compound; space group; method; bulk elastic modulus [GPa]
Li6AgPdGa4Al6; P-62m; DFT-HSE06; 65